First-principles data

WC predicts that intermetallic K2LiBi (space group Cmcm) has an atomic volume of 36.7 Å³ per atom.
DFT-PBEsol predicts that PdIr2Si2 (space group P-3m1) has a ħω_p,ab of 5.063 eV, a c-axis unscreened plasma energy of 4.907 eV, a ρ0λ averaged over transport directions of 11.92 10⁻¹⁶ Ω m², a product of resistivity and electron mean free path in the ab plane of 10.67 10⁻¹⁶ Ω m² and a ρλ product along [001] of 15.57 10⁻¹⁶ Ω m².
PET-MAD-S 1.6+D3(BJ) (machine-learned potential) predicts that the rubidium zirconium chloride Rb2ZrCl6 (space group R-3) (+3.6% equibiaxial strain in (11-20), other strain components zero) has a strain energy Es of 6.607 meV per atom and an average in-plane stress (σxx + σyy)/2 (tensile > 0) of 0.884 GPa.
PET-OMat-S (machine-learned potential) gives Mn3FeRu2Ni3Ga3 (space group Imm2) a polycrystalline shear wave velocity of 2.925 km s⁻¹ and a Debye temperature from elastic constants of 418.8 K.
HISS predicts that the hafnium molybdenum germanide HfMoGe (space group Pnma) (biaxial ε∥ = -0.5%, (010) plane) has an atomic volume of 16.8 Å³ per atom.
DFT (LDA) gives the calcium chromium manganese phosphide CaCrMnP2 (space group I-4m2) (remark: doubtful: it includes the strain energy of another functional's geometry) a formation energy of -0.79 eV atom⁻¹.
N12-SX predicts that BiScSb2Te6 (space group R3m) has a calculated energy gap of 0.84 eV.
B1WC gives VRbOCl4 (space group C2) a calculated energy gap of 2.49 eV.
DFT-r2SCAN predicts that the barium molybdenum oxide Ba3MoO6 (space group C2/m) (biaxial ε∥ = -0.75%, (001) plane) has a strain energy Es of 0.628 meV per atom and an average in-plane stress (σxx + σyy)/2 (tensile > 0) of -0.802 GPa.
DFT-PBEsol predicts that In4NPAs2 (space group R3m) (+2% uniaxial strain along [1-100]) has an atomic volume of 24.3 Å³ per atom.
DFT (LDA) gives the scandium gallium aluminum nitride ScGaAl2N4 (space group Pm) (biaxial ε∥ = -1.5%, (100) plane) a calculated direct band gap of 3.414 eV.
B1WC predicts that the francium lutetium silver bromide Fr2LuAgBr6 (space group Fm-3m) (+1.5% axial strain along [110] at fixed cross-section) (remark: doubtful: the step to a band edge, which was taken from another method's bands, may not hold here) has a calculated energy gap of 3.98 eV.
r2SCAN0 gives Ba5Se4Te (space group I4/m) (on the lattice of Sr5Se4Te) a calculated energy gap of 3.14 eV.
BEEF-vdW gives the lanthanum zirconium scandium germanide La2ZrScGe2 (space group Immm) (8 GPa) a DOS within ~0.2 eV of EF of 1.247 states/eV per atom.
r2SCAN+D3(BJ) predicts that the yttrium copper selenide YCuSe2 (space group P2/m) has a formation energy of -1.43 eV atom⁻¹.
DFT-PBEsol predicts that BaZrN2 (space group P4/nmm) (remark: doubtful) has a mean high-frequency relative permittivity of 7.955 and a zero-frequency electronic refractive index (directional average) of 2.821.
DFT-r2SCAN predicts that HfTaNbC3 (space group Imm2) (-0.5% uniaxial strain along [100]) has a min. optical phonon freq. at Γ (imag. as negative) of 132.6 cm^-1.
DFT-HSE06 gives intermetallic TaRu5Al4 (space group P4/mmm) a DOS within ~0.2 eV of EF of 0.416 states/eV per atom.
r2SCAN+D3(BJ) gives MoSbBi (space group I4/mmm) (biaxial ε∥ = +1.5%, (001) plane) an atomic volume of 25.3 Å³ per atom.
PET-OMat-S (machine-learned potential) predicts that intermetallic V6AlZn (space group Amm2) has an atomic volume of 13.8 Å³ per atom.
DFT-r2SCAN predicts that β-Ga2O3 (space group C2/m) has a min. optical phonon freq. at Γ (imag. as negative) of 111.3 cm^-1, a mean κ_lat (T = 300 K) of 17.57 W/mK and a mean phonon thermal conductivity κph at 300 K, excluding phonon-isotope scattering of 17.74 W/mK. In experiments on Ga2O3 (C2/m), the thermal conductivity is 21 W/(m K) (β).
DFT-PBEsol gives LaSbO4 (space group C2/c) a formation energy of -2.36 eV atom⁻¹.
DFT-r2SCAN gives AlInBP3 (space group Cm) a mass density of 3.651 g/cc, an average nearest-neighbor distance of 2.153 angstrom, a cell length a of 12.44 angstrom, a cell length b of 3.680 angstrom, a c-axis lattice parameter of 5.419 angstrom and a β angle of the conventional unit cell of 115.7 degrees.
DFT-PBEsol predicts that intermetallic Co7Cu (space group Fm-3m) has a formation energy of 0.08 eV atom⁻¹.